Simulation summary

With r2SCAN+rVV10, we obtain for Si at an interstitial site (Si_i) in orthorhombic MgHg2Se2S (space group Cmc21, orthorhombic) a relaxation volume of one Si interstitial of 12.6 Å³ and a change in total magnetic moment of the cell on adding one Si atom of 0.00 μB. With r2SCAN+rVV10, we obtain for Si at an interstitial site (Si_i) in rhombohedral ordered Hg0.2Cd0.8Te (space group R3m, rhombohedral) a relaxation volume of one Si interstitial of 14.5 Å³ and a change in total magnetic moment of the cell on adding one Si atom of 0.00 μB. With r²SCAN, we obtain for Si at an interstitial site (Si_i) in hexagonal TiAs (titanium arsenide) (space group P63/mmc, hexagonal) a relaxation volume of one Si interstitial of 11.9 Å³ and a change in total magnetic moment of the cell on adding one Si atom of 0.00 μB. With r²SCAN, we obtain for Si at an interstitial site (Si_i) in orthorhombic Ni3B (trinickel boride) (space group Pnma, orthorhombic) (remark: with one B atom pushed out of its site) a relaxation volume of one Si interstitial of 14.8 Å³.